Simulation summary

Crystal  Space group  Method  Incompressibility [GPa]
Ca3Nb2S7  Cmc21  r2SCAN+rVV10  72
hexagonal Zr$_{2}$In  P6$_{3}$/mmc, hexagonal  r2SCAN  104
tetragonal Mn$_{3}$FeCo$_{4}$As$_{2}$  I4/mmm, tetragonal  r2SCAN  129
triclinic Ag$_{5}$Hf$_{2}$F$_{13}$  P1, triclinic  r2SCAN+rVV10  61
Ca2PbF6  Pnma  r2SCAN+rVV10  80
Na3YBr6  P21/c  r2SCAN  19
hexagonal MnAs$_{2}$O$_{6}$  P6$_{3}$/mcm, hexagonal  r2SCAN  154
cubic Ti$_{2}$RuSn  F$\bar{4}$3m, cubic  r2SCAN  163
orthorhombic CsGdZnSe$_{3}$  Cmcm, orthorhombic  r2SCAN+rVV10  28
trigonal NaLiSiB$_{3}$  P$\bar{3}$m1, trigonal  r2SCAN  53
rhombohedral Ba$_{6}$Os$_{2}$ON$_{6}$  R$\bar{3}$, rhombohedral  r2SCAN  61
rhombohedral Zr$_{5}$Cd$_{4}$PbB$_{8}$  R3m, rhombohedral  r2SCAN  121
monoclinic FeNiSi$_{2}$  P2$_{1}$, monoclinic  r2SCAN  203
tetragonal Zr$_{2}$RuPd$_{2}$Bi$_{2}$  I4/mmm, tetragonal  r2SCAN  51
GeF4  Cmce  r2SCAN  26
Ni2Ir  Immm  r2SCAN  251
cubic Sc$_{6}$Nb$_{2}$C$_{7}$  Fm$\bar{3}$m, cubic  r2SCAN  180
trigonal InHf$_{2}$GeTe$_{2}$  P$\bar{3}$m1, trigonal  r2SCAN+rVV10  58
rhombohedral Zr$_{3}$C$_{2}$Sb$_{2}$  R$\bar{3}$m, rhombohedral  r2SCAN  54
Hf3InB5  P-6m2  r2SCAN  189
orthorhombic BaPdCd$_{2}$  Cmcm, orthorhombic  r2SCAN  41
rhombohedral Cu$_{31}$O$_{16}$  R$\bar{3}$m, rhombohedral  r2SCAN  100
rhombohedral NaAcTeSe  R3m, rhombohedral  r2SCAN+rVV10  31
tetragonal ThSn$_{2}$O$_{4}$  I4/mmm, tetragonal  r2SCAN  51